interstitial N2 molecule in 4:2:3 amorphous In-Ga-Zn oxide (ratio In:Ga:Zn), at a site beside a void where it rests at charge 0 as an N2 molecule, with N bonded to Zn at 2.42 Å, and N bonded to Zn at 2.27 Å, Fermi level at the conduction band minimum, against N2 gas by HSE06 (relaxed in HSE06) (remark: a learned potential made the glass; not checked against measurements; without dispersion; one site in one model) -> formation energy (charge 0) 1.69 eV